At the r²SCAN+rVV10 level, a short-circuited stack of SrO-terminated SrRuO3(001) bottom electrode, tetragonal P4mm PbTiO3 (001) film and Au(001) top electrode (17 cation planes thick, ending in TiO2, cubic perovskite SrRuO3 and fcc Au strained to fit the film, abrupt single-domain model, polarized away from the top interface, at the interface that the polarization points toward) (remark: not checked against measurements; the top electrode is strained by up to 5.7%) shows an areal density of contacts from the film's Ti to the electrode's O of 6.6 per nm², a shortest length of contacts from the film's Ti to the electrode's O of 1.80 Å, a mean length of contacts from the film's Ti to the electrode's O of 1.80 Å, an areal density of contacts from the film's O to the electrode's Sr of 26.6 per nm², a shortest length of contacts from the film's O to the electrode's Sr of 2.96 Å and a mean length of contacts from the film's O to the electrode's Sr of 2.96 Å.